{"compound": "ferroelectric orthorhombic (Pca2_1) Hf0.5Zr0.5O2(001) sandwiched between RuAl(110) electrodes under short-circuit conditions", "system": "8 cation planes thick, ordered alloy, CsCl-type RuAl strained to fit the film, abrupt single-domain model, polarization counted from cubic fluorite, with 1/2 F added for each outermost cation at its top interface, polarized toward the top interface", "method": "LDA on r2SCAN+rVV10 geometries", "remark": "not checked against measurements", "shift in the top-electrode electron injection barrier, referenced to the stoichiometric interface [eV]": 0.45}
{"compound": "MFM capacitor at 0 V (ferroelectric: Pca21 Hf0.5Zr0.5O2 (111), both electrodes: Pt (111))", "system": "6 cation planes thick, ordered alloy, fcc Pt strained to fit the film, abrupt single-domain model, polarization counted from cubic fluorite, with 1/2 H added for each outermost cation at its top interface, polarized toward the top interface", "method": "LDA on r2SCAN+rVV10 geometries", "remark": "not checked against measurements; an electrode reconstructed; an electrode reconstructed in the reference capacitor", "shift in the top-electrode electron injection barrier, referenced to the stoichiometric interface [eV]": -0.22}
{"compound": "short-circuited Pt(111)/wurtzite Al0.67Sc0.33N(0001)/Pt(111) capacitor", "system": "8 cation planes thick, ordered alloy with zigzag chains of the rarer cation, fcc Pt strained to fit the film, single domain, with 1/3 O added for each outermost cation at its top interface, polarized toward the top interface", "method": "RPBE on r2SCAN+rVV10 geometries", "remark": "not checked against measurements; an interface reacted", "shift in the top-electrode electron injection barrier, referenced to the stoichiometric interface [eV]": -1.18}
{"compound": "ferroelectric Pca2_1 Hf0.5Zr0.5O2(001) film sandwiched between Mo(110) electrodes under short-circuit conditions", "system": "8 cation planes thick, ordered alloy, bcc Mo strained to fit the film, abrupt single-domain model, polarization counted from cubic fluorite, with Mo in place of all the outermost cations and 1 O added for each outermost cation at its top interface, polarized away from the top interface", "method": "TASK on r2SCAN+rVV10 geometries", "remark": "not checked against measurements; sensitive to spin; the film became distorted at an interface", "shift in the top-electrode electron injection barrier, referenced to the stoichiometric interface [eV]": 1.31}
{"compound": "a shorted capacitor of polar (Pca21) ZrO2 (001) between Mo(110) electrodes", "system": "8 cation planes thick, bcc Mo strained to fit the film, abrupt single-domain model, polarization counted from cubic fluorite, with 1/2 O added for each outermost cation at its top interface, polarized toward the top interface", "method": "LDA on r2SCAN+rVV10 geometries", "remark": "not checked against measurements", "shift in the top-electrode electron injection barrier, referenced to the stoichiometric interface [eV]": 0.00}
{"compound": "a shorted capacitor of wurtzite Al0.67Sc0.33N (0001) between Ru(0001) electrodes", "system": "8 cation planes thick, ordered alloy with zigzag chains of the rarer cation, hcp Ru strained to fit the film, abrupt single-domain model, with 2/3 N added for each outermost cation at its top interface, polarized toward the top interface", "method": "RPBE on r2SCAN+rVV10 geometries", "remark": "not checked against measurements", "shift in the top-electrode electron injection barrier, referenced to the stoichiometric interface [eV]": 0.33}
{"compound": "a shorted capacitor of wurtzite AlN (0001) between Ru(0001) electrodes", "system": "8 cation planes thick, hcp Ru strained to fit the film, abrupt single-domain model, with 1 N added for each outermost cation at its top interface, polarized toward the top interface", "method": "LDA on r2SCAN+rVV10 geometries", "remark": "not checked against measurements; sensitive to the k-mesh in the reference capacitor", "shift in the top-electrode electron injection barrier, referenced to the stoichiometric interface [eV]": 0.03}
{"compound": "ferroelectric Pca2_1 HfO2(111) film sandwiched between Ru(0001) electrodes under short-circuit conditions", "system": "6 cation planes thick, hcp Ru strained to fit the film, abrupt single-domain model, polarization counted from cubic fluorite, with 1/2 O removed and 1/2 F added for each outermost cation at its top interface, polarized toward the top interface", "method": "TASK on r2SCAN+rVV10 geometries", "remark": "not checked against measurements", "shift in the top-electrode electron injection barrier, referenced to the stoichiometric interface [eV]": -0.11}